First-principles data

[r2SCAN+rVV10] tetragonal ordered Cs₀.₈K₀.₂I [I4/mmm, no. 139]: me* = 0.36 m0
[DFT (r2SCAN)] orthorhombic NaCaPaO₄ (sodium calcium protactinium oxide) [Imma, no. 74]: me* = 9.10 m0
[r2SCAN+rVV10] tetragonal Ca₄AsSe₂Cl [I4/mmm, no. 139]: me* = 0.41 m0
[r2SCAN+U] NaMn2H2Si3BO11 [P-1]: me* = 0.48 m0
[DFT (r2SCAN)] orthorhombic CaZn₂Ti₂O₇ (calcium zinc titanium oxide) [Imm2, no. 44]: me* = 3.80 m0
[DFT (r2SCAN)] orthorhombic Tl₂TiO₃ (thallium titanium oxide) [Pnma, no. 62]: me* = 0.43 m0
[DFT (r2SCAN)] rhombohedral Li₂YPuO₆ (lithium yttrium plutonium oxide) [R3̄, no. 148]: me* = 13.00 m0
[DFT (r2SCAN)] LiAlSiO4·H2O [Pna21]: me* = 0.52 m0